Computed values

O vacancy decorated with 2 H atoms near the amorphous HfO₂/amorphous In₃GaZn₂O₈ interface (in the amorphous In₃GaZn₂O₈, 2.9 Å away from interface 1) was studied in HISS (remark: one site in one model; shallow levels aren't counted; the passivant doesn't stay bonded at the defect; includes a wider rearrangement of the stack), where its stable charge with the Fermi level at the VBM of amorphous In3GaZn2O8 equals 4 e and its stable charge with the Fermi level at the CBM of amorphous In3GaZn2O8 equals 2 e.